Simulation summary

When Sn$_2$NF (Pmn2$_1$, no. 31) is calculated with rev-vdW-DF2, the theoretical density is 5.952 g/cm^3, the average nearest-neighbour interatomic distance is 2.250 Å, the unit-cell parameter a is 3.479 Å, the cell length b is 9.280 Å, the unit-cell edge length c is 4.674 Å and the mean bond length between the N site and its 4 nearest neighbours is 2.230 Å.

We ran DFT (PBE) on Sn3SiO8 (P2) and found that its atomic volume is 11.3 Å³/atom.

We ran DFT (PBEsol) on chalcopyrite zinc tin arsenide (I$\bar{4}$2d, no. 122) and found that its C44 is 42.16 GPa, its ν (Hill average) is 0.277, its longitudinal acoustic velocity (polycrystalline average) is 4.331 km s⁻¹, its polycrystalline shear wave velocity is 2.405 km s⁻¹ and its Debye temperature from elastic constants is 272.5 K. In the lab, ZnSnAs2 (I-42d) shows a transverse speed of sound of 2.49 km/s and a Debye temperature of 271 K (chalcopyrite, calorimetric, 0 K value, low-temperature specific heat).

We ran rev-vdW-DF2 on Ge$_2$SSe (P2$_1$/m, no. 11) (+3.6% (001) biaxial strain) and found that its atomic volume is 23.5 Å³/atom.

When cubic perovskite cesium magnesium fluoride is calculated with DFT-LDA, the mean electronic dielectric constant ε$_∞$ is 2.522, the directionally averaged long-wavelength refractive index is 1.588 and the Δn (n$_e$ − n$_o$) is 0.000.

We ran DFT (PBEsol) on NaLiH$_2$ (P4/mmm, no. 123) (+1% (001) biaxial strain) and found that its (001) out-of-plane strain is -0.433 %.

When Co2NiCu2 (R3m) (-1.5% biaxial strain in the (0001) plane) is calculated with DFT (PBEsol), the unit-cell parameter a is 2.432 Å, the unit-cell edge length c is 30.76 Å, the theoretical density is 9.604 g/cm^3, the average nearest-neighbour interatomic distance is 2.419 Å, the minimum first-shell coordination distance d$_{min}$ of Cu is 2.432 Å and the largest Cu–ligand distance in the first coordination shell is 2.537 Å.

When CsPbBr$_2$I (P4/mmm, no. 123) is calculated with PET-OMat-S (machine-learned potential), the atomic volume is 46.3 Å³/atom.